Simulation summary

| formula | symmetry | system | theory | result |
|---|---|---|---|---|
| YSc4GaN6 | P3m1 | - | PET-OMat-S+D3(BJ) (machine-learned potential) | volume 11 Å³ per atom |
| Sn2PtS6 | C2/m | sheet, 1 layer | GAM | hole mass (harmonic mean over directions) 0.580 m_e |
| perovskite calcium hafnium sulfide | - | (100)-oriented surface, d_slab = 10.4 Å | HSE06 | calculated smallest direct gap 2.720 eV |
| Hf3Co2NiSi3 | P3m1 | (11-20) surface, 7.9 Å film | r2SCAN | work function 3.9 eV |